First-principles data

When a Ga atom (bonded to 4 O; 2.96 Å from the defect) at interstitial H (charge -1; as a hydroxyl; nearest metals Ga at 2.5 Å, Ga at 2.6 Å, Zn at 2.6 Å, Ga at 2.8 Å and Zn at 2.9 Å) in a-InGaZnO4 obtained at a quenching rate of 270 K ps⁻¹ is calculated with r2SCAN meta-GGA (remark: not checked against measurements; a learned potential made the glass; it may ionize in a larger cell; metals trap two of the electrons, and in HSE06 such forms are almost never as stable as charge +1; without the cell's charged background, about 0.2 eV higher per unit of positive charge; with the core hole its sign may differ), the ΔEB(Ga 1s, initial state) with respect to the pristine-film Ga average is 0.05 eV and the Ga 1s binding energy shift in the initial-state approximation, relative to the same atom without the defect is 0.04 eV.